Calculated properties

r2SCAN with half a core hole gives a random O atom in reduced-density amorphous InGaZnO$_{4}$ (ρ = 4.75 g cm⁻³) (pristine structure) (remark: such values missed their lab check; a learned potential made the glass) a mean O K-edge absorption onset over the 3 sites bonded to 2 In, 1 Ga and 1 Zn (cross-section threshold 0.25 Mb, 1 eV broadening, calibrated to the measured ZnO peak) of 531.94 eV, a mean O K-edge onset energy of the 4 sites coordinated by 2 In and 1 Zn (at a cross section of 0.25 Mb, 1 eV broadening, aligned to the experimental ZnO peak) of 530.90 eV, a mean O K-edge onset energy of the 6 sites coordinated by 1 In and 2 Ga (at a cross section of 0.25 Mb, 1 eV broadening, aligned to the experimental ZnO peak) of 532.34 eV, a mean O K-edge absorption onset over the 14 sites bonded to 1 In, 1 Ga and 1 Zn (cross-section threshold 0.25 Mb, 1 eV broadening, calibrated to the measured ZnO peak) of 531.75 eV, a mean O K-edge absorption onset over the 4 sites bonded to 1 In, 1 Ga and 2 Zn (cross-section threshold 0.25 Mb, 1 eV broadening, calibrated to the measured ZnO peak) of 531.76 eV and a mean O K-edge onset energy of the 4 sites coordinated by 1 In and 2 Zn (at a cross section of 0.25 Mb, 1 eV broadening, aligned to the experimental ZnO peak) of 531.43 eV. r2SCAN+rVV10 on rescaled r2SCAN geometries gives one C atom captured by the Ti monovacancy in cubic TiCo (Pm-3m) (C neighbors: 2 Co + 4 Ti, one Co relocated (Co site → Ti site), incl. vacancy formation energy, μ(C) from CH$_{4}$ (reactant) and H$_{2}$ (product), μ(Ti) from elemental Ti) (remark: not checked against measurements; run without spin, though r2SCAN and PBEsol would make the crystal ferromagnetic; the whole cell distorts, so it may depend much on the cell's size; the whole cell distorts around the lone vacancy, so it may depend much on the cell's size; a site further from the vacancy may bind it more) a solution energy without ZPE correction of 1.36 eV and a ΔE$_{sol}$ (with r2SCAN ZPE correction) of 0.81 eV. r2SCAN+rVV10 on rescaled rev-vdW-DF2 geometries predicts that subsurface N interstitial in Mo(111) (N coverage 5.8 atoms/nm² (3 per cell), most weakly bound atom at its most stable site 2.15–4.3 Å below the surface, the rest staying adsorbed) (remark: the same calculation in rev-vdW-DF2 missed its lab check on pure metals) has an energy with respect to surface-adsorbed N of 1.58 eV. r2SCAN molecular dynamics predicts that one impact of a neutral 35 eV Ar atom on F/Si(100) at a coverage of 13.5 atoms/nm² (starting from the clean p(2×2) buckled-dimer surface) (along the normal, aimed 0.1 Å from the highest Si atom, closest distance of the line 1.30 Å to F 0.8 Å above the top and 1.50 Å to F 0.6 Å above the top, with the slab at 0 K, depths taken from the host's highest atom, positive beneath, negative above) (remark: one trajectory, not a mean) has a potential energy change at 1 fs of -0.03 eV, a potential energy change at 6 fs of 0.15 eV, a potential energy change at 11 fs of 1.86 eV, a potential energy change at 16.4 fs of 8.91 eV, a potential energy change at 21.8 fs of 18.11 eV and a potential energy change at 27.8 fs of 13.26 eV. r²SCAN gives the (Mg$_{Ga}$ + Zn$_{Ga}$) complex in wurtzite gallium nitride (P6$_{3}$mc) (charge-state-specific ground-state geometry) (remark: not checked against measurements) a lowest eigenvalue of the elastic dipole tensor in charge state 0 (positive for lattice expansion) of 3.2 eV, an intermediate principal elastic dipole component, charge 0 (sign convention: positive = expansive) of 3.5 eV and an elastic dipole tensor, max. principal value (q = 0, > 0 for expansion) of 7.6 eV. optB88-vdW//rev-vdW-DF2 gives the splitting of the cyclic adsorbate CH(O)CHCHCHCHCH into adsorbed C$_{6}$H$_{6}$ and one oxygen adatom on the (100) face of iridium (remark: the same calculation in rev-vdW-DF2 missed its lab check) an activation barrier relative to the adsorbed reactant of 0.24 eV. r2SCAN+rVV10 predicts that one H$_{2}$S molecule + free-standing holey graphene (ten-atom vacancy of two fused rings, 8 rim atoms each decorated with a single H) (at the transition state for permeation) (remark: a lower path may be missing) has a nearest H–C distance (H in the molecule, C in the sheet) of 2.49 Å, a longest S–H bond in the molecule of 1.340 Å, an aperture widening (mean in-plane retreat of the nearest H atoms from the guest) of 0.17 Å, an aperture widening (mean in-plane retreat of the nearest C atoms from the guest) of 0.08 Å, a displacement of the most displaced sheet atom of 1.26 Å and an E$_{def}$(sheet) of 0.31 eV. r2SCAN with semicore states gives an O atom (bonded to 2 In and 2 Zn at 1.92 to 2.16 Å) in amorphous In-Ga-Zn oxide (In:Ga:Zn = 5:1:6) (defect-free, quenched sample 7) (remark: such values missed their lab check; a learned potential made the glass) an electric quadrupole coupling constant C_Q of the O-17 nucleus of 2.46 MHz. HSE06 predicts that an O vacancy with added F near the interface of Al2O3 on In-terminated InP(001) (0.1 Å into the amorphous Al2O3 from interface 1, the upper cation-terminated (001) face of InP against Al2O3) (remark: one site in one model; includes a wider rearrangement of the stack; a lower structure may be missing; not checked against measurements) has a fluorine binding energy referenced to the free atom (Fermi energy at the InP valence-band maximum, positive if favourable) of 6.25 eV. r2SCAN+rVV10 predicts that the reaction Fe* + 3 F* + Sn(acac)2(g) → Fe vacancy + FeF2(acac)(g) + SnF(acac)(g) at a top Fe atom (originally bonded to 5 F) on fivefold site of FeF$_{3}$(01-12) (1.33 nm² supercell) (remark: this method missed its lab check on which materials etch) has a total reaction energy per atom removed of 3.64 eV. PBEsol predicts that a single quintuple layer of AlInSe$_{3}$ in the α-In$_{2}$Se$_{3}$ type with Se-Al-Se-In-Se atomic sheets from the bottom (relaxation started from the polar configuration with the tetrahedral metal site below the octahedral one) (remark: not checked against measurements; another form is lower than the polar one) has a valence band edge E$_{v}$ relative to the vacuum above the top surface of -6.161 eV and a conduction band edge E$_{c}$ relative to the vacuum level on the upper side of -5.157 eV. HSE06 on r2SCAN geometries predicts that an O atom (neighbours In at 2.04 Å (which has 5 O), In at 2.15 Å (4 O), In at 2.18 Å (5 O); 3.32 Å from the defect) at an O vacancy holding one H (charge -1; as H on metal; the missing O was bonded to 3 In and 1 Zn; nearest metals In at 1.9 Å, In at 2.1 Å, In at 2.6 Å, Zn at 2.7 Å and In at 2.9 Å) in amorphous In-Zn-O with In:Zn = 2:1 (remark: such values missed their lab check; a learned potential made the glass; it may ionize in a larger cell; metals trap two of the electrons, and in HSE06 such forms are almost never as stable as charge +1) has an electric quadrupole coupling constant C_Q of the O-17 nucleus of 5.21 MHz and an electric-field-gradient (EFG) asymmetry η of 0.48. LDA on r2SCAN+rVV10 geometries predicts that a free-standing (111)-cut slab of CaF₂-type CeO$_{2}$ (Fm-3m) containing 5 cation planes (adsorbate density 3 HF/51 Å² on each face) (remark: not checked against measurements; sensitive to the arrangement of H) has a magnitude of the vacuum potential step across the slab of 0.00 eV. r2SCAN on HSE06 geometries predicts that the (La$_{Hf}$ + Zr$_{Hf}$) complex in monoclinic hafnium oxide (charge +1, spin 1, about C1 symmetry, nucleus: Hf with 7 O at 2.02 to 2.45 Å, 5.06 Å from the atom with the most spin) has a spin-up minus spin-down electron count in the atom's Voronoi cell of -0.012 electrons. HSE06 ΔSCF on r2SCAN geometries gives an O atom (neighbours Zn at 1.96 Å (which has 4 O), Zn at 2.04 Å (4 O), Zn at 2.05 Å (4 O), In at 2.14 Å (5 O); 2.43 Å from the defect) at an O vacancy (charge +2; the missing O was bonded to 1 In and 3 Zn; nearest metals Zn at 1.8 Å, Zn at 2.0 Å, Zn at 2.2 Å, In at 2.4 Å and Ga at 3.5 Å) in amorphous indium gallium zinc oxide with an atomic ratio of In:Ga:Zn = 1:1:4 (remark: not checked against measurements; a learned potential made the glass; without the cell's charged background, about 0.2 eV higher per unit of positive charge) an O 1s binding energy relative to the average for oxygen in the defect-free film of 0.28 eV. PBEsol on HSE06 geometries gives the (Mg$_{Hf}$ + Ta$_{Hf}$) complex in HZO (Pc) (polar orthorhombic phase, Hf and Zr in alternate (001) planes, charge 0, spin 1/2, about C1 symmetry, nucleus: Ta with 7 O at 1.87 to 2.26 Å, part of the defect, 3.76 Å from the atom with the most spin) a spin-up minus spin-down electron count in the atom's Voronoi cell of 0.000 electrons. PW6B95-D3(BJ)//ωB97X-D3(BJ) predicts that the gas-phase abstraction Rh(EtCp)(cod) + H → Rh(cyclo[CH2CH2CHCHCH2CHCHCH])(EtCp) + H2 (cod: 1,5-cyclooctadiene) (remark: the same calculation in ωB97M-V missed its lab check on transition metals' reaction enthalpies) has a Δ$_{r}$H(298 K) of -73.1 kJ/mol. HSE06 predicts that the (Si$_{C}$ + O$_{i}$) complex in 4H-silicon carbide (k configuration on the C sublattice, M(q = +3) = 1 μ_B, M(q = +2) = 0 μ_B) (remark: one charge is never the lowest (negative U)) has a ΔQ (+3/+2) of 1.38 amu^½ Å and a largest shift in atomic position between the relaxed +3 and +2 charge states of 0.18 Å. r2SCAN-D4//rev-vdW-DF2 gives solid Y(C11H21Si2)3 (C11H21Si2 has SMILES C[Si](C)(C)c1cc[c-]([Si](C)(C)C)c1) (molecular crystal, space group P21/c, 4 formula units per primitive cell) (remark: the same calculation in rev-vdW-DF2 missed its lab check on differences between like compounds) an energy of sublimation in the static-lattice approximation of 153.1 kJ/mol, an estimated sublimation enthalpy ΔH$_{sub}$ at 298 K (static ΔE$_{sub}$ − 2RT) of 148.1 kJ/mol and a dispersion component (D4) of the static energy of sublimation of 121.1 kJ/mol. r2SCAN with half a core hole predicts that an O atom (neighbours In at 2.04 Å (which has 6 O), In at 2.07 Å (5 O), In at 2.12 Å (6 O); 2.58 Å from the defect) at an O vacancy (charge 0; the missing O was bonded to 3 In and 1 Ga; nearest metals Ga at 1.6 Å, In at 2.0 Å, In at 2.6 Å, In at 2.6 Å and In at 3.6 Å) in amorphous indium gallium zinc oxide with an atomic ratio of In:Ga:Zn = 3:2:1 (remark: such values missed their lab check; a learned potential made the glass) has a ΔE$_{onset}$ (O K-edge XAS, relative to the same atom without the defect) of -0.30 eV and a shift in the center of gravity of the O K-edge absorption relative to the same atom without the defect of -0.19 eV. r2SCAN-D4/SMD//B3LYP-D4 gives the aqueous reaction HOCl + H16OSi10 (SMILES O[SiH]1[SiH]2[SiH2][SiH]3[SiH2][SiH]([SiH2]2)[SiH2][SiH]1[SiH2]3) → HCl + H16O2Si10 (SMILES O[SiH]1O[SiH]2[SiH2][SiH]3[SiH2][SiH]([SiH2]2)[SiH2][SiH]1[SiH2]3) (undissociated molecules at 1 mol/L in pure water, no explicit solvent) (remark: checked against only a few measurements) a ΔG$_{rxn}$ at 25 °C of -406.1 kJ/mol. r²SCAN gives a Si dangling bond (backed by two Si and one O) near the interface of Al-doped HfO2/SiO2 on Si(001) (0.4 Å into the Si from interface 4, the lower (001) face of Si against SiO2, total charge 0, reaction: Si• + H2 → Si-H + H) (remark: one path at one site in one model; the released atom ends up bonded, not free; an end point may not be fully relaxed; more than one step, with one saddle converged; the same calculation in HSE06 missed its lab check) a back-reaction barrier, E$_{b}$,rev of 0.90 eV. r²SCAN predicts that cubic BN (F-43m) containing 2.7×10²¹ cm⁻³ substitutional S on N sites (3.12% site fraction) (regularly spaced neutral dopants, constrained to the pristine r2SCAN cell, no SO coupling) (remark: not checked against measurements) has an electron Fermi energy referenced to the conduction band edge of 0.704 eV. r2SCAN+rVV10 predicts that an adsorbed manganese cluster of 4 atoms on clean InP(110) (most favorable lying-down configuration) (remark: may include a change of the surface itself; an atom lies within the surface; its magnetic state differs between methods; the flat form isn't level) has a d$_{min}$(Mn-Mn) in the cluster of 2.77 Å, a shortest distance to a surface P atom of 2.37 Å, a q$_{B}$(cluster) of 3.26 e, a total Hirshfeld spin moment of the cluster of 0.8 Bohr magnetons and an E$_{adh}$ (vs. isolated cluster at its as-adsorbed geometry, positive if bound) of 8.95 eV. DD-r2SCAN predicts that the (Mg$_{Al}$ + H$_{i}$) complex in alpha-alumina (μ$_{tot}$(q = -1) = 1 μB, μ$_{tot}$(q = -2) = 0 μB, q = -1 in a metastable atomic configuration) (remark: one charge is never the lowest (negative U); the pair isn't bound at some charges; such values missed their lab check) has a vertical emission energy for radiative electron capture at charge state -1 of 1.09 eV, a vertical electron photoionization energy of the defect in charge state -2 of 6.52 eV, an E$_{em}$ for hole capture at q = -2 (vertical, if radiative) of 3.63 eV and a Franck-Condon photoionization energy for hole release from charge -1 of 9.06 eV. r²SCAN gives an In atom (bonded to 5 O; 3.53 Å from the defect) at an O vacancy holding one H (charge +1; as H on metal; the missing O was bonded to 1 Ga and 3 Zn; nearest metals Ga at 1.7 Å, Zn at 2.0 Å, Zn at 2.1 Å, Zn at 2.6 Å and Zn at 3.4 Å) in amorphous indium gallium zinc oxide with an atomic ratio of In:Ga:Zn = 1:3:6 (remark: such values missed their lab check, which had only other elements; a learned potential made the glass; the sign means little, as η is near 1) a quadrupole coupling constant C_Q of ¹¹⁵In of 140 MHz and an electric-field-gradient (EFG) asymmetry η of 0.94. PBE0-D3(BJ)/SMD//B3LYP-D4 predicts that aqueous acid attack by H$_{3}$O⁺ on cluster-modeled AlSb (Al(OH)$_{2}$(H$_{2}$O)-SbH$_{2}$) with hydrolytic Al-Sb bond rupture (hydrolysis in 1 M etchant with 3 extra explicit solvent waters) (remark: this method missed its lab check; the change with temperature is unreliable; the metal has fewer neighbors than in many solids, so may react far more easily than its film; the metal may hold too few waters; ωB97M-V's barriers on metals are below measured ones) has a decadic logarithm of the Eyring–Polanyi rate per bond in s⁻¹ at 80 °C with etchant at 1 mol dm⁻³ of 6.6 and a decadic logarithm of the Eyring–Polanyi rate per bond in s⁻¹ at 160 °C with etchant at 1 mol dm⁻³ of 6.8. rev-vdW-DF2 gives Ru(MeCp)2 adsorbed on Ru(0001) precovered with 10.1 H per nm² (1.59 nm² cell) (remark: this method missed its lab check on clean surfaces; the search may have missed a lower arrangement of the layer) an E$_{ad}$ (negative = bound) of -1.11 eV and a ΔΔE_ads vs. clean surface (positive = weaker binding) of 0.18 eV. PBEsol predicts that a perovskite SrHfO$_{3}$ supercell of 8 formula units with 1 Sr replaced by Bi and another 1 by Li (most stable of the arrangements considered, mechanically free, symmetry Pm) (remark: not checked against measurements) has a frequency of the lowest optical mode at Γ in the 40-atom cell without LO-TO splitting of 30 cm^-1 and a frequency of the hardest optical Γ mode in the 40-atom cell with no LO-TO correction of 810 cm^-1. PBEsol on HSE06 geometries gives C on As's site next to a vacancy of As in zinc-blende GaAs (F-43m) (charge +1, spin 1/2, about Cs symmetry, nucleus: As with 4 Ga at 2.44 to 2.47 Å, 2.44 Å from the atom with the most spin) (remark: this charge is never the stable one; the isotropic part lacks core polarization; in a test radical the isotropic part was over 25% off the all-electron value) a Fermi contact hyperfine constant of ⁷⁵As of 9.68 MHz and an axial component T of the As-75 hyperfine tensor (A∥ = a$_{iso}$ + 2T) of 13.0 MHz. harmonic transition-state theory on RPBE//rev-vdW-DF2 gives Al(CH$_{3}$)$_{2}$Cl* → Al(CH$_{3}$)$_{2}$* + Cl* on Al/Ir-terminated IrAl(110) with 2.9 preadsorbed PF$_{3}$ per nm² (supercell area of 1.02 nm²) (remark: a bond is so stretched that an adsorbate may be little more than its pieces; it may split as it lands; no saddle was found on the path; may be too fast, as any rise to the separated fragments isn't counted) a log10 k$_{fwd}$ (s⁻¹) at 200 °C of 9.9, a log10 k$_{fwd}$ (s⁻¹) at 300 °C of 10.6 and a log10 k$_{fwd}$ (s⁻¹) at 400 °C of 11.1. RPBE//rev-vdW-DF2 gives the reaction Cu(cod)* → Cu* + cod* on Al/Cu-terminated η2-CuAl(001) (axes b < c < a) (cod: 1,5-cyclooctadiene) (remark: this method puts whole depositions too far uphill) a ΔE of reaction with adsorbates at infinite separation of -0.13 eV.